Crystal, System, Method, Remark, (0/-1) charge transition level above the VBM of 4H-SiC [eV]
Si dangling bond (backed by three C) with B in place of the Si near the interface of SiO2 on the polar faces of 4H-SiC (model 3), "d = 0.7 Å into 4H-SiC, interface 1: SiO₂/Si-face 4H-SiC(0001)", HSE06, one site in one model; this method missed its lab check, 3.13